Cu2ZnTcO6 (P-1) by r²SCAN -> density 6.13 g/cm^3, E_compound − E_competing phases 132 meV per atom, cohesive energy Ec 4.38 eV/atom, total density of states (TDOS) at EF 0.16 per eV per atom
RbSbAsF7 (#2) by r2SCAN+D3 -> density 4.02 g/cm^3, E_compound − E_competing phases 24 meV per atom
Eu4Be3Si3F2 (#160) by r²SCAN -> formation energy from the elements -1.3 eV/atom
Co3FeO4 (#4) by r2SCAN+U -> net magnetization 0.1 μB/atom
SrBeS2 (I-42d) by GGA-PBE -> net magnetization 0.0 μB/atom
BaMgIr2Si (P4/nmm) by GGA-PBE -> formation energy from the elements -0.6 eV/atom
Cs2CoSiO4 (#36) by r2SCAN+U -> net magnetization 0.0 μB/atom
La4Au3Zn4Si3 (#38) by r²SCAN -> cell volume per atom 22 Å3/atom
LiCaNi4 (#216), double counting: fixed, kelvin: 600 by PBEsol+DMFT at 600 K with a fixed double counting, paramagnetic -> charge gap of the paramagnetic DMFT solution 0.0 eV, DMFT mass renormalization 1.6, coefficient of the T-linear electronic heat capacity per formula unit in DMFT 13.9 mJ/(mol K²), maximum persistent local moment μ_loc (one Cartesian component, paramagnetic DMFT) 0.1 μ_B, largest single-axis instantaneous local moment from dynamical mean-field theory 0.97 μ_B
KSi3O5N (#4) by HSE -> calculated Eg (direct) 6.58 eV
Cs3Mo5S10F3 (P-1) by r2SCAN+rVV10 -> cell volume per atom 21 Å3/atom
K2Ba(O2)2 (#72) by r²SCAN -> density 3.65 g/cm^3, E_compound − E_competing phases 43 meV per atom, cohesive energy Ec 3.68 eV/atom
Mg2TcO4 (#74) by HSE -> formation energy from the elements -2.3 eV/atom
Co2BO4 (#74) by r2SCAN+U -> density 5.49 g/cm^3, E_compound − E_competing phases 267 meV per atom
RhBO3 (#167) by GGA-PBE -> cell volume per atom 9 Å3/atom
LiRhGeO4 (#74) by r²SCAN -> net magnetization 0.0 μB/atom